Calculated properties

Formula & Space group & System & Theory & Remark & tin-119 hyperfine tensor eigenvalue with the smallest absolute value [MHz] & Principal ¹¹⁹Sn hyperfine coupling constant of intermediate magnitude [MHz] & A(¹¹⁹Sn) principal value (largest in magnitude) [MHz] \\
\hline
rutile SnO2 & P42/mnm & Cr on Sn's site, charge 0, spin 1, about D2h symmetry, nucleus: Sn with 6 O at 2.05 to 2.08 Å, 3.16 Å from the atom with the most spin, mean of 2 alike & HSE06 hybrid DFT & the isotropic part lacks core polarization & -169 & -170 & -182 \\